Computed values

## Ga3P2Sb (Cm)
AM05 results
remark: doubtful: it includes the strain energy of another functional's geometry
heat of formation: -0.3 eV per atom

## orthorhombic Li2GeSSe2 (No. 44)
hybrid DFT (HSE06) results
lattice parameter a: 3.789 Å
cell length b: 12.00 Å
mass density: 3.441 g/cm^3
nearest-neighbor distance averaged over all atoms: 2.369 Å